First-principles data

With PBEsol on HSE06 geometries, we obtain for Zn on In's site next to Zn on In's site in bixbyite In2O3 (Ia-3) (charge -1, spin 1/2, on the In site with 6 O at a mean 2.18 Å and the In site with 6 O at a mean 2.19 Å, about C1 symmetry) (remark: this charge is never the stable one) a net spin on all the In atoms of -0.01 electrons, a net spin on all the O atoms of 0.95 electrons and a net spin on all the Zn atoms of 0.06 electrons.